Simulation summary

crystal	space group	case	functional	remark	result
Ru₂Al₇	P-31m	-	DFT (PBEsol)	-	bulk modulus K 129 GPa
TiAg2In	P2/m	-	hybrid DFT (HSE06)	-	atomic volume 18.6 A^3/atom
ZrNb₂W₃	P4/mmm	on the lattice of MoNb2W3	PBEsol+SOC	-	N(E) within ~0.2 eV of EF 0.920 states/eV per atom
Na₃H₂F	Immm	at 1.5 GPa	DFT (PBEsol)	without LO-TO splitting	highest Γ-point phonon frequency 863 cm-1